With rVV10, we obtain for a 2D slab of La₂GeI₂ (P3̄m1) (3-layer) an ionization potential of 4.95 eV.
With r²SCAN, we obtain for the (100) surface plane of VCuK₂S₄ (Fddd) (4.0 Å thick film) an ionization potential of 3.99 eV.